First-principles data

orthorhombic AuCoCuNNi (Pmmm, No. 47) by PBEsol+SOC → D(E) averaged from about 0.4 eV below to about 0.4 eV above EF 0.783 states/eV per atom, largest on-site spin moment 1.152 Bohr magnetons, magnitude of the largest atomic orbital magnetic moment 0.050 Bohr magnetons